Formula & Space group & Case & Method & Remark & Result \\
\hline
ordered ZnS0.5Se0.5 & Pmc2_1, no. 26 & - & PBEsol+D3(BJ) & - & calculated widest gap near the Fermi level 1.674 eV; calculated gap between filled and empty levels 1.674 eV \\
In7P6Sb & P1, no. 1 & neutral P-site vacancy (VP) (site 1 of 6), 28-atom host supercell, chemical potentials taken from the elemental phases & DFT-HSE06 & doubtful: it includes the strain energy of another functional's geometry & formation energy 3.11 eV \\
Pb2CrReO6 & Fm-3m, no. 225 & - & DFT-PBEsol & doubtful & volume 12.0 Å³ per atom \\
Cd2ZnSe3 & Imm2, no. 44 & (010) surface plane, film thickness 12.6 Å & DFT-PBEsol & - & surface energy 0.35 J/m² \\